Calculated properties

Within optB88-vdW, 1T-NbS2 is found to have a density of states within about 0.4 eV of the Fermi level of 0.538 states/eV per atom.

CaMg2Cu2 (space group I4/mmm) was studied in OFR2, where its density of states within about 0.4 eV of the Fermi level equals 0.464 states/eV per atom.

Within rMS-RPBEl, L12 Ni3Sn (space group Pm-3m) is found to have a density of states within about 0.4 eV of the Fermi level of 0.767 states/eV per atom.

Within r2SCAN, a W-on-Ti substitution in chromium titanium germanide (CrTi2Ge2) (space group P4/mbm) (1 in 12) is found to have a density of states within about 0.4 eV of the Fermi level of 0.553 states/eV per atom.

V substituting for Ta in TaWSSe3 (space group P-6m2) (1 in 6) was studied in optPBE-vdW, where its density of states within about 0.4 eV of the Fermi level equals 0.381 states/eV per atom, its spin polarisation near the Fermi level equals -4.31 %, its net spin moment of the cell equals 2.212 μB and its largest spin moment on one atom equals 1.238 μB.

Within r2SCAN+D3(BJ), barium tungsten oxide (BaW4O12) (space group Im-3m) (remark: doubtful: the k-mesh, or the interpolation on it, may be too coarse) is found to have a density of states within about 0.4 eV of the Fermi level of 0.163 states/eV per atom.

Within PBEsol, an Ag-on-Au substitution (6-fold site) in intermetallic Ba2Pt5Au5 (space group Pmmm) (1 in 10) is found to have a density of states within about 0.4 eV of the Fermi level of 0.458 states/eV per atom.

Neutral interstitial Zr in intermetallic Zr2Zn3 (space group P4/mbm) (30-atom cell) was studied in HISS, where its density of states within about 0.4 eV of the Fermi level equals 0.470 states/eV per atom.

A neutral missing Ti atom (site 2 of 3) in titanium molybdenum ruthenium nitride (Ti3Mo4RuN8) (space group Cm) (32-atom cell) was studied in AM05, where its density of states within about 0.4 eV of the Fermi level equals 0.354 states/eV per atom.

A neutral Si interstitial in La2Co2GeSi (space group P4mm) (24-atom cell) was studied in PBEsol, where its density of states within about 0.4 eV of the Fermi level equals 0.762 states/eV per atom, its spin polarisation near the Fermi level equals 2.28 %, its net spin moment of the cell equals 2.571 μB and its largest spin moment on one atom equals 0.569 μB.

A Mn-on-Ni substitution in barium nickel bismuth oxide (Ba2NiBiO6) (space group Fm-3m) (1 in 4) was studied in PBEsol, where its density of states within about 0.4 eV of the Fermi level equals 0.531 states/eV per atom, its spin polarisation near the Fermi level equals 14.48 %, its net spin moment of the cell equals 2.909 μB and its largest spin moment on one atom equals 2.443 μB.

intermetallic Ni2AuIn2 (space group P4/mbm) was studied in BLYP, where its density of states within about 0.4 eV of the Fermi level equals 0.498 states/eV per atom.

Within r2SCAN, a Nb-on-Ta substitution (site 2 of 2) in tantalum tungsten carbide (TaWC) (space group P-3m1) (6.25% Nb) is found to have a density of states within about 0.4 eV of the Fermi level of 0.338 states/eV per atom.

A neutral Hf-on-Ti antisite defect (site 1 of 3) in ordered Hf0.5Ti1.5Pd (space group P4mm) (24-atom cell) was studied in PBEsol, where its density of states within about 0.4 eV of the Fermi level equals 0.734 states/eV per atom.

Within r2SCAN, In6P2As3Sb (space group P2/m) is found to have a density of states within about 0.4 eV of the Fermi level of 0.437 states/eV per atom.

Within PBEsol, a neutral Xe interstitial defect in ordered YGa0.75Al0.25 (space group Pmm2) (32-atom cell) is found to have a density of states within about 0.4 eV of the Fermi level of 0.768 states/eV per atom.